Computed values

Nb5B6(010) (Cmmm)/Au(100) (Fm-3m) junction / r2SCAN+rVV10 / separation work 3.73 J/m2 / minimum interfacial distance 2.55 Å / Φ(Nb5B6) − Φ(Au) -1.21 eV
monolayer MoSe2 on Au(111) / r2SCAN+rVV10 / W_ad (unrelaxed) 0.672 J/m2 / interface distance d 2.85 Å / WF of the contact 5.24 eV / vacuum level change (sheet-covered minus bare surface) -0.685 eV
NbC(100) (Fm-3m)/MgO(100) (Fm-3m) / r2SCAN+rVV10 with HSE06 band edges (remark: this method failed a lab check: a barrier's change between two metals on one substrate) / n-SBH 3.34 eV / p-SBH 3.35 eV
Fe(110) (Im-3m)/YVO4(100) (I41/amd) junction / r2SCAN+rVV10 / minimum interfacial distance 1.91 Å / interface dipole potential 0.258 eV
P42/nmc HfO2(001) on P2/c ScNbO4(010) / r2SCAN+rVV10 with HSE06 band edges / valence band step from ScNbO4 to HfO2 0.131 eV / conduction band step from ScNbO4 to HfO2 1.30 eV
β-Al1.5In0.25Ga0.25O3/β-(AlxGa1−x)2O3 (x = 0.375) heterojunction, strained to β-Al1.5In0.25Ga0.25O3 (−201) / a dielectric-dependent hybrid with spin–orbit coupling (remark: this method failed a lab check: barrier for holes) / valence band step from β-Al0.75Ga1.25O3 to β-Al1.5In0.25Ga0.25O3 -0.0125 eV
P-6m2 WN(0001) on Fm-3m CaF2(111) / r2SCAN+rVV10 / minimum interfacial distance 2.15 Å / interface dipole potential 1.75 eV
Ti3Al intermetallic in P63/mmc / the RPA on formation and cohesion (on r2SCAN's orbitals) / cohesive energy E_coh from ACFDT-RPA 4.53 eV per atom
TaB2(10-12) (P6/mmm)/KHgF3(110) (Pm-3m) junction / r2SCAN+rVV10 / minimum interfacial distance 1.95 Å / interface dipole potential -0.447 eV
P63/mmc Nd(0001) on P-3m1 La2O2Se(01-11) / r2SCAN+rVV10 (remark: this method failed a lab check: work of separation) / separation work 1.10 J/m2
ZnAlAsSe in R3m / DFT (r2SCAN) / calculated energy band gap 2.0 eV
R-3m SrCN2(01-12) on P63/mmc MoSe2(0001) / r2SCAN+rVV10 with HSE06 band edges / valence band step from MoSe2 to SrCN2 -0.0366 eV / conduction band step from MoSe2 to SrCN2 2.97 eV
Mg(10-10) (P63/mmc)/NdTe(100) (Fm-3m) junction / r2SCAN+rVV10 / separation work 0.818 J/m2 / minimum interfacial distance 3.24 Å / Φ(Mg) − Φ(NdTe) 0.626 eV
R-3m PtCoO2(01-12) on P42/mnm GeO2(110) / r2SCAN+rVV10 (remark: this method failed a lab check: work of separation) / separation work 1.46 J/m2
As2Te3(001) (C2/m)/BaZnF4(110) (Cmc21) heterojunction / r2SCAN+rVV10 with HSE06 band edges / valence band step from BaZnF4 to As2Te3 3.35 eV / conduction band step from BaZnF4 to As2Te3 -3.15 eV
SrF2(110) (Fm-3m)/CuGaTe2(110) (I-42d) heterojunction / r2SCAN+rVV10 with HSE06 band edges / valence band step from CuGaTe2 to SrF2 -5.42 eV / conduction band step from CuGaTe2 to SrF2 2.45 eV
AlxGa1−xN (x = 0.375)/AlxGa1−xN (x = 0.625) heterojunction, strained to AlN (10−10) / HSE06 with spin–orbit coupling / conduction band step from Al0.375Ga0.625N to Al0.625Ga0.375N 0.300 eV / calculated band gap E_g of Al0.375Ga0.625N 4.19 eV / calculated band gap E_g of Al0.625Ga0.375N 4.71 eV
Co/CdTe(110) interface / r2SCAN with HSE06 band edges (remark: this method failed a lab check: a barrier's change between two contacts on one III–V crystal; this method failed a lab check: a barrier's change between two nitrides or other such compounds on Si or Ge) / n-SBH 0.226 eV / p-SBH 1.02 eV [experiment: Co on CdTe: Schottky barrier for electrons 0.7 eV (single crystal, n-type, chemically etched (Br in methanol) surface, approximate, I-V)]
Mg(0001) (P63/mmc)/GaSe(0001) (P63/mmc) junction / r2SCAN+rVV10 / minimum interfacial distance 3.12 Å / interface dipole potential -0.113 eV
Pnna GeAsSe(001) on Fm-3m NaF(100) / r2SCAN+rVV10 with HSE06 band edges / valence band step from NaF to GeAsSe 2.56 eV / conduction band step from NaF to GeAsSe -4.00 eV
SrO2(001) (I4/mmm)/Ba2MgWO6(100) (Fm-3m) heterojunction / r2SCAN+rVV10 with HSE06 band edges / valence band step from Ba2MgWO6 to SrO2 0.892 eV / conduction band step from Ba2MgWO6 to SrO2 1.31 eV
TiGe2 on Ga2AsSb(001) / DFT (r2SCAN) / specific interfacial energy 0.980 J/m2
TiN(100) (Fm-3m)/LaSF(001) (P4/nmm) / r2SCAN+rVV10 with HSE06 band edges (remark: this method failed a lab check: a barrier's change between two metals on one substrate) / n-SBH -0.344 eV / p-SBH 2.70 eV
ThN(100) (Fm-3m)/Ca2Sn(001) (Pnma) junction / r2SCAN+rVV10 (remark: this method failed a lab check: work of separation) / separation work 1.04 J/m2